Calculated properties

When Br/Mo(211) with 12.4 Br atoms nm⁻² adsorbed on the originally clean surface (0.97 nm² cell) is calculated with r²SCAN+rVV10 (remark: a rebuilt layer, which a real surface needn't reach; from a provisional projection; r2SCAN+rVV10's magnetism here may be an artefact), the ICOHP_avg,before of retained Mo–Mo back bonds for surface Mo that ends up bonded to 1 added Br is -2.19 eV and the mean ICOHP of the intact Mo–Mo back bonds after modification, for surface Mo bonded to 1 added Br is -2.15 eV.